DFT results

compound, space group, system, functional, remark, defect formation energy [eV]
ordered W0.75Mo0.25Ge0.25Si1.75, Pmm2, "neutral antisite germanium on the silicon sublattice (site 1 of 5), supercell size: 24 atoms, reference: pure elements", PET-OMat-S (machine-learned potential), -, 0.74
ordered Ge0.5Si0.5C, R3m, "neutral antisite germanium on the carbon sublattice (next to 1 Ge and 3 Si), supercell size: 28 atoms, reference: pure elements", PBE+D3(BJ), doubtful: it includes the strain energy of another functional's geometry, 2.58
NbScSi4, I4/mmm, "neutral niobium-site vacancy, supercell size: 24 atoms, reference: pure elements", PET-OMat-S (machine-learned potential), -, 2.18
ordered Ga0.75Al0.25P0.75As0.25, R3m, "neutral arsenic-site vacancy, supercell size: 32 atoms, reference: pure elements", revPBE, doubtful: it includes the strain energy of another functional's geometry, 2.51
Hf3ZrC4, Cmmm, "neutral C vacancy (next to 4 Hf and 2 Zr), 32-atom cell, from the pure elements", MACE-MPA-0 (machine-learned potential), -, 1.26
half-Heusler CoTaSb, -, "neutral antisite cobalt on the tantalum sublattice, supercell size: 24 atoms, reference: pure elements", DFT (PBE), -, -1.13
RuNi, R-3m, "neutral Ni-on-Ru antisite, 32-atom cell, Ru-rich", rSCAN, doubtful: it includes the strain energy of another functional's geometry, -0.62
ordered HfS1.5Se0.5, P3m1, "neutral sulfur-site vacancy (site 2 of 3), supercell size: 24 atoms, reference: pure elements", DFT (PBEsol), doubtful: it includes the strain energy of another functional's geometry, 4.02